an isolated pair of neutral Na and Sn atoms, lowest electronic state found, positive if the Sn end is positive
functional: scalar-relativistic r2SCAN
electric dipole moment at an internuclear distance of 1.2 Å: -0.99 D
electric dipole moment at an internuclear distance of 1.3 Å: -1.26 D
electric dipole moment at an internuclear distance of 1.4 Å: -1.57 D
electric dipole moment at an internuclear distance of 1.5 Å: -1.95 D
electric dipole moment at an internuclear distance of 1.6 Å: -2.40 D
electric dipole moment at an internuclear distance of 1.8 Å: -3.41 D

(1,5-cyclooctadiene)dimethylplatinum adsorbed on α-cristobalite SiO2(101) with 4.9 single silanols per nm², adsorbed without dissociation, 0.61/nm²
functional: r2SCAN+rVV10
shortest bond from adsorbate Pt to surface H: 2.27 Å
largest-magnitude change in Pt-C bond length on adsorption (signed): 0.040 Å

polar orthorhombic (Pca21) Hf₀.₅Zr₀.₅O₂ with Cr on 18.8% of the cation sites and compensating vacancies on 4.69% of the O sites, cell and ions relaxed to zero stress, single Hf₁₃Zr₁₃Cr₆O₆₁ SQS cell, single-domain state, 1 along the long axis, 3 along P measured from the fluorite phase
functional: LDA
remark: not checked against measurements
C44: 78 GPa
C55: 56 GPa
C66: 88 GPa

RuF + CO dissociation channel of the isolated RuF(CO) molecule
functional: PBE0-D3(BJ)//ωB97X-D3(BJ)
remark: not checked against measurements
bond dissociation energy at 0 K: 2.18 eV